{"formula": "MnP-type iron arsenide", "experimental value": "ordered moment 0.51 μB (MnP type, for Fe, double-helix order)", "xc": "DFT-PBEsol", "N(E) within ~0.4 eV of EF [states/eV per atom]": 0.623, "highest spin moment of any atom [Bohr magnetons]": 0.908}
{"formula": "As2O3 (arsenic trioxide)", "sg": "P-3m1", "experimental value": "As2O3 (monoclinic, P21/c): band gap 4.0 eV", "xc": "HSE06@PBE", "calculated bandgap energy [eV]": 1.8}
{"formula": "YFeCo3C", "sg": "P6/mmm", "xc": "DFT-PBE", "enthalpy of formation [eV atom⁻¹]": -0.2}
{"formula": "AlCMo4P2", "sg": "P-3m1", "xc": "SevenNet-0 (machine-learned potential)", "C44 [GPa]": 49.50, "ν_VRH": 0.390, "longitudinal acoustic velocity (polycrystalline average) [km/s]": 6.159, "polycrystalline shear wave velocity [km/s]": 2.620, "Debye temperature (elastic) [K]": 363.6}